Computed values

## C11b NbSi2(001) slab, 8.2 Å thin film
DFT (LDA) results
density of electronic states g(E) within roughly 0.2 eV on either side of the Fermi level: 0.372 states/eV per atom

## AgCuAl2(010) slab (Cm, no. 8), 4.4 Å thin film
DFT-PBE results
E_vac − EF: 4.24 eV

## CdPb2Cl6 (P-31m, no. 162)
LDA (VWN) results
harmonic mean of the directional hole effective masses: 0.715 m₀

## Ti2C (Fd-3m, no. 227), neutral C vacancy, 24-atom host supercell
DFT-PBEsol results
average outward movement of the atoms coordinating the defect site: 0.015 Å
maximum change in position of a host atom: 0.045 Å

## Ag2In3 (P-3m1), (10-10) surface, 4.1 Å film
DFT-PBEsol results
computed bandgap energy: 0.00 eV

## In2AlGaS6 (P1, no. 1)
DFT-r2SCAN results
effective mass of electrons: 0.30 m₀

## VSnSe4 (C2/m), sheet, 2 layers
DFT (LDA) results
remark: doubtful
E_vac − EF: 5.59 eV

## TiSSe (P3m1, no. 156), 2D sheet, layer number N = 1
PBE+D3(BJ) results
remark: doubtful
E_vac − EF: 5.47 eV

## InAl5N6 (P3m1, no. 156), neutral N vacancy (site 3 of 6), 48-atom host supercell
DFT-PBEsol results
remark: doubtful
total spin magnetic moment of the cell: 0.233 Bohr magnetons
maximum atom-resolved spin moment: 0.012 Bohr magnetons

## Ta2NbGe6, (001) surface slab, film thickness ca. 14 Å, {0001} surface in the underlying hexagonal setting, W substitution at the outermost Ta positions
DFT-PBE results
E_vac − EF: 4.60 eV

## HgPSe3 (C2/c, no. 15)
HSE06@PBE results
computed direct band gap: 1.899 eV

## In5AlAs6 (P1, no. 1), Si atom occupying an As lattice site (site 4 of 6), 1-in-12 replacement
DFT-PBE results
energy of substitution: 1.58 eV

## SnSSe, neutral S-on-Sn antisite (next to 2 S and 4 Se) in a sheet, 36-atom cell, from the pure elements
DFT-PBE results
defect formation enthalpy ΔHf: 2.44 eV

## TaMoCN (P-6m2), (11-20) surface, 5.8 Å film
DFT-r2SCAN results
E_surf: 2.61 J m-2

## PbSnSTe (R3m, no. 160)
PET-OMAD-S (machine-learned potential) results
remark: doubtful: the cell is unstable against strain in DFT
elastic stiffness c44: 41.10 GPa
Poisson's ratio (Hill): 0.289
longitudinal acoustic velocity (polycrystalline average): 3.278 km s⁻¹
transverse elastic wave velocity in the polycrystal: 1.785 km s⁻¹
θD^el: 194.5 K

## shandite-type Ni3In2S2, Ga atom occupying an In lattice site (6-fold site), 1-in-8 replacement
DFT-PBE results
density of electronic states g(E) within roughly 0.4 eV on either side of the Fermi level: 0.497 states/eV per atom